Simulation summary

CCSD(T)//ωB97X-D3(BJ) predicts that the gas-phase dissociative ionization e⁻ + SnH2(thf) → SnH(thf)⁺ + H + 2 e⁻ (thf: tetrahydrofuran) (remark: not checked against measurements) has a thermochemical threshold at 0 K of 8.50 eV.